Calculated properties

crystal, space group, case, method, calculated Eg [eV], measured
AlB4Sb5, Imm2, -, SCAN, 0.27, -
C10H10Cl4N2Pt, C2/m, at p = 1 GPa, HISS, 2.58, -
CsCdSbP2, C2/m, -, HSE06, 0.47, -
BaTa2Sb2O11, Cm, cell parameters taken from SrTa2Sb2O11, HSE06, 3.85, -
Hf4TaSe5Te5, P3m1, -, r²SCAN+rVV10, 0.00, -
Ti2AlC MAX phase, P63/mmc, "+2% uniaxial strain along [0001], other dimensions held", LDA, 0.00, "unstrained Ti2AlC (MAX phase, P63/mmc): band gap 0 eV (a metal, no gap)"
C14H14N4O6, P-1, -2.4% uniaxial strain along [010], HSE06+D3, 3.63, -
BaSrAu3Pb4As, Pmm2, -, HSE06, 0.00, -
Cd4S3Te, Cmmm, -, r2SCAN, 0.00, -
MnGeSe4, P2/m, ferromagnetically ordered, r²SCAN+rVV10, 0.00, -
NbW, P4/nmm, -, PBEsol+DMFT, 0.00, -
Nd2InNO3, I4mm, -, mTASK, 0.00, -
violet tungsten oxide (W18O49), P2/m, "under biaxial strain of +1.5% in the (001) plane, other dimensions fixed", HSE12, 0.00, -
Na2MgZrSeS3, C2/m, "C2/m chemical order, 44% hetero-pairs", HSE12s, 1.74, -
Pb4Si7C, P3m1, -, r²SCAN+SOC, 0.00, -
Mg6Rh2Pt, P-3m1, "(0001) biaxial strain, ε = +2%", HSE06, 0.00, -
MnNi5Fe2, I4/mmm, "under biaxial strain of -3% in the (001) plane, other dimensions fixed", PBEsol+DMFT, 0.00, -
V2MoO8, Cmm2, "under uniaxial strain of +1.5% in the [100] direction, other dimensions fixed", GW (G0W0 from r²SCAN), 2.00, -
GaBP2, P3m1, -, HSE03, 0.61, -
WSn2S5Se, P3m1, -, HSE06, 0.00, -
RaSrCaFeO6, F-43m, -, HSE06, 0.00, -
Sn3Ge4Si3, Imm2, "+1.5% biaxial strain in the (001) plane, other dimensions held", PBEsol, 0.00, -
ZnAl4As4S, R3m, -, HSE06, 2.20, -
C2H6Cl5SeTa, Cmc21, at p = 1 GPa, rev-vdW-DF2, 2.22, -